Simulation summary

Calculations on an O atom (bonded to 1 In, 2 Ga and 1 Zn; 2.64 Å from the defect) at an O vacancy holding one H (charge -1; as H on metal; the missing O was bonded to 2 Ga and 2 Zn; nearest metals Zn at 1.3 Å, Zn at 1.6 Å, Ga at 2.3 Å, In at 2.8 Å and Ga at 3.2 Å) in a-InGaZnO₄ cooled at a rate of 3 × 10¹² K/s with LAK on r2SCAN geometries (remark: such values missed their lab check; a learned potential made the glass; it may ionize in a larger cell; metals trap two of the electrons, and in HSE06 such forms are almost never as stable as charge +1) yield a ¹⁷O NMR quadrupolar coupling parameter C_Q of 3.36 MHz.